Simulation summary

formula, case, theory, core-level Ge 3d5/2 binding-energy shift (relative to Ge bonded to 4 H in gaseous GeH4) [eV]
gaseous germanium dichloride (GeCl2), "Ge atom (bonded to 2 Cl), isolated gas-phase molecule", all-electron r2SCAN ΔSCF on r2SCAN+rVV10 geometries, 1.61